(201) MoVH4 surface (P4/mmm, #123)
functional: r²SCAN
surface energy per unit area: 1.46 J m-2